## IrMo (P4/mmm), (1 1 0) slab, 9.7 Å thick layer
r2SCAN meta-GGA results
surface energy per unit area: 3.40 J m⁻²

## RhPt2 (I41/amd), (001) surface, 17.4 Å film
r2SCAN meta-GGA results
surface energy per unit area: 2.41 J m⁻²

## Sn2GaAu2 (Cmc21), (0 1 0) slab, 19.4 Å thick layer
r2SCAN meta-GGA results
surface energy per unit area: 0.64 J m⁻²

## MoNiCu2 (P4mm), (110) surface, 5.5 Å film
HSE06 hybrid DFT results
remark: doubtful: it includes the strain energy of another functional's geometry
surface energy per unit area: 2.22 J m⁻²

## potassium chromite (P63/mmc), (11-20) slab, 4.6 Å thick layer
DFT (PBEsol) results
remark: not the ground state
surface energy per unit area: 1.12 J m⁻²

## NiBaGe (Cmce), (0 0 1) slab, 7.7 Å thick layer
MACE-MPA-0 (machine-learned potential) results
surface energy per unit area: 0.86 J m⁻²

## Cu2AuPd2 (C2/m), (0 0 1) slab, 8.6 Å thick layer
WC results
remark: doubtful: it includes the strain energy of another functional's geometry
surface energy per unit area: 2.00 J m⁻²

## AlNiScN (P4/nmm), (1 0 1) slab, 9.4 Å thick layer
DFT-LDA results
remark: doubtful: it includes the strain energy of another functional's geometry
surface energy per unit area: 1.86 J m⁻²

## Sc2MgB6 (P6/mmm), (10-10) slab, 14.0 Å thick layer
HSE06 hybrid DFT results
remark: doubtful: it includes the strain energy of another functional's geometry
surface energy per unit area: 3.12 J m⁻²

## Rh2Sr (P63/mmc), (10-10) slab, 9.3 Å thick layer
DFT (PBEsol) results
surface energy per unit area: 1.20 J m⁻²

## Ta2SnO6 (C2/m), (110) surface, 10.6 Å film
MACE-MPA-0 (machine-learned potential) results
remark: doubtful: the cells may differ in a second way, such as a distortion that only some of them made, so their differences needn't come from the stated change
surface energy per unit area: 0.53 J m⁻²

## Ti2Hf2C3N (R-3m), (11-20) slab, 4.7 Å thick layer
DFT (PBEsol) results
surface energy per unit area: 3.67 J m⁻²

## MgScAu2Si2 (P-6m2), (11-20) surface, 4.2 Å film
HSE06 hybrid DFT results
remark: doubtful: it includes the strain energy of another functional's geometry
surface energy per unit area: 1.35 J m⁻²

## Pd7V5 (C2/m), (1 0 0) slab, 12.2 Å thick layer
PET-MAD-S 1.6 (machine-learned potential) results
surface energy per unit area: 2.19 J m⁻²

## MgCoGe (P4/nmm), (100) surface, 5.8 Å film
HSE06 hybrid DFT results
remark: doubtful: it includes the strain energy of another functional's geometry
surface energy per unit area: 1.60 J m⁻²

## SrY4In5 (P4/mmm), (110) surface, 8.0 Å film
HISS results
remark: doubtful: it includes the strain energy of another functional's geometry
surface energy per unit area: 0.83 J m⁻²

## niobium dioxide (P21/c), (0 0 1) slab, 5.1 Å thick layer
r2SCAN meta-GGA results
surface energy per unit area: 1.03 J m⁻²

## IrFe8 (I4/mmm), (1 1 0) slab, 12.1 Å thick layer
vdW-DF-C09 results
remark: doubtful: it includes the strain energy of another functional's geometry
surface energy per unit area: 3.31 J m⁻²

## Zn2Ni2Ge (P-3m1), (10-10) slab, 6.8 Å thick layer
MACE-MPA-0 (machine-learned potential) results
surface energy per unit area: 1.44 J m⁻²

## GaRh2CaSi (I4mm), (1 0 0) slab, 6.2 Å thick layer
HSE06 hybrid DFT results
remark: doubtful: it includes the strain energy of another functional's geometry
surface energy per unit area: 1.68 J m⁻²

## Y5SbBi4 (I4/m), (110) surface, 13.9 Å film
DFT (PBEsol) results
surface energy per unit area: 0.88 J m⁻²

## Hf2ZrIrN (Cmcm), (110) surface, 12.4 Å film
PET-OMat-S (machine-learned potential) results
surface energy per unit area: 1.82 J m⁻²

## Ba3IrC3N3 (P63/m), (0001) surface, 5.7 Å film
PET-MAD-S 1.6 (machine-learned potential) results
surface energy per unit area: 0.47 J m⁻²

## SrCu2In5 (C2/m), (010) surface, 7.8 Å film
DFT (PBEsol) results
surface energy per unit area: 0.86 J m⁻²

## AgW3 (Immm), (0 1 0) slab, 8.8 Å thick layer
r2SCAN meta-GGA results
surface energy per unit area: 2.60 J m⁻²

## MgCa2AsSb (Cmc21), (1 0 0) slab, 6.6 Å thick layer
DFT (PBEsol) results
surface energy per unit area: 0.91 J m⁻²

## BiPd4As3 (Imm2), (0 1 0) slab, 6.0 Å thick layer
r2SCAN meta-GGA results
surface energy per unit area: 1.09 J m⁻²

## IrTi3O (Cmcm), (1 1 0) slab, 8.6 Å thick layer
r2SCAN+rVV10 results
remark: doubtful: it includes the strain energy of another functional's geometry
surface energy per unit area: 2.47 J m⁻²

## SnScSr (P4/nmm), (1 0 0) slab, 7.2 Å thick layer
PET-OMAD-S (machine-learned potential) results
surface energy per unit area: 0.84 J m⁻²

## CuLuAs2 (P4/nmm), (1 0 0) slab, 5.7 Å thick layer
mBEEF results
remark: doubtful: it includes the strain energy of another functional's geometry
surface energy per unit area: 1.26 J m⁻²

## GaPt2CaSi (P4/nmm), (1 0 0) slab, 4.1 Å thick layer
HSE12s results
remark: doubtful: it includes the strain energy of another functional's geometry
surface energy per unit area: 1.06 J m⁻²

## VAgBaTe3 (P21/m), (0 0 1) slab, 9.5 Å thick layer
r2SCAN meta-GGA results
surface energy per unit area: 0.35 J m⁻²